{"formula": "Sc2Os5B4", "sg": "Pbam", "case": "r2SCAN structure, axes c < a < b", "xc": "PBEsol + Boltzmann transport with a constant relaxation time", "remark": "the same calculation in r2SCAN missed its lab check on Hall coefficients for a constant mean free path; so anisotropic that a polycrystal's value can lie far from the mean", "ordinary low-field Hall coefficient R_H for B ∥ a at 295 K (negative for electrons) [×10⁻¹⁰ m³/C]": 2.30, "ordinary Hall effect (OHE) coefficient in a weak b-axis magnetic field at 295 K (negative for electrons) [×10⁻¹⁰ m³/C]": -26.8, "ordinary weak-field Hall coefficient at 295 K with the field along the c axis (negative for electron-like carriers) [×10⁻¹⁰ m³/C]": -11.8, "orientation-averaged normal Hall coefficient at 295 K (low field, negative for n-type conduction) [×10⁻¹⁰ m³/C]": -12.1}